DFT results

| Formula | Symmetry | Case | measured | Method | ΔEf [eV atom⁻¹] |
|---|---|---|---|---|---|
| Ba₂MnO₃ | C2/c | - | - | HSE06 | -2.39 |
| In₈As₇P | F4̄3m | - | - | HSE06 | -0.34 |
| 2H-TaSe2 | P63/mmc | no spin | - | r²SCAN+rVV10 | -0.93 |
| ζ-niobium pentoxide | - | - | Nb2O5 (phase not stated): formation enthalpy = -463.2 kcal/mol, or -2.869 eV/atom (298 K) | r2SCAN | -2.90 |
| double perovskite Sr₂AlSbO₆ | - | - | - | r²SCAN+rVV10 | -2.87 |
| GeSi₇O₁₆ | Immm | - | - | r2SCAN | -2.72 |
| perovskite SrRhO₃ | Pnma | - | - | r2SCAN | -1.84 |
| LiCuMnCl4 | Imma | - | - | r²SCAN+U+rVV10 | -1.45 |
| perovskite zinc metagermanate | Pnma | - | - | r2SCAN | -1.67 |
| epsilon-vanadyl phosphate | Cc | - | VO(PO4) (phase not stated): formation enthalpy = -1658.5 kJ/mol (298 K) | r2SCAN | -2.43 |
| Y3Cu2Ga | Cmcm | - | - | r²SCAN+rVV10 | -0.37 |
| Nb4As3 | Cmcm | - | - | r2SCAN | -0.70 |
| Ni₂V₄O₉ | Cc | - | - | r²SCAN+U | -2.15 |
| Cs₃Ag₂F₆ | C2/c | - | - | HSE06+D3 | -2.10 |
| Sc₂V₃O₈ | C2/m | - | - | HSE06 | -3.10 |
| PdGe₆₄ | R3̄m | - | - | revTPSS | 0.01 |